Calculated properties

When MnPtGe (P42/mmc) is calculated with r2SCAN, the ρ is 10.02 g/cm³, the avg. NN distance r$_{NN}$ is 2.595 angstrom, the lattice parameter along the a axis is 4.090 angstrom, the c-axis length is 6.390 angstrom and the mean distance between the germanium site and the 10 closest atoms is 2.834 angstrom.

When Zn5S2SeTe2 (F222) is calculated with MACE-MPA-0 (machine-learned potential), the configurational energy (Imm2 ordering taken as zero) is 3.325 meV atom⁻¹.

When orthorhombic ZrTi$_3$O$_8$ (No. 21) is calculated with PW91 (remark: doubtful), the harmonic mean of the directional hole effective masses is 2.584 mₑ.

When trigonal HgZnSTe (No. 156) (+0.75% biaxial strain in the (0001) plane) is calculated with PET-OMat-S (machine-learned potential), the strain energy E$_s$ is 0.919 meV atom⁻¹ and the average in-plane normal stress (+ tensile, − compressive) is 0.663 GPa.

When monoclinic LiCuO (No. 15) (at 2.5 GPa) is calculated with HSE06, the calculated minimum vertical band gap is 1.388 eV.

When Sc2InGaN4 (Pmm2) is calculated with PBE, the average volume per atom is 11.5 A^3/atom.

We ran r2SCAN+rVV10 on rhombohedral FeBr$_3$ (No. 148) and found that its net magnetic moment μ is 0.00 μB/atom.

When orthorhombic Ti$_3$NiSi$_8$ (No. 65) is calculated with r2SCAN (remark: doubtful: it includes the strain energy of another functional's geometry), the ΔE$_f$ is -0.26 eV per atom.